## bare Pt(111), reaction OMe* → O* + CH3* (ligand's decomposition on a metal; following MeOH → OMe* + H), 1.07 nm² cell
r²SCAN+rVV10 results
remark: its electronic state is in doubt
transition-state interatomic distance of the O–C bond broken in the reaction: 1.87 angstrom
νi(TS), lower bound: 611 cm⁻¹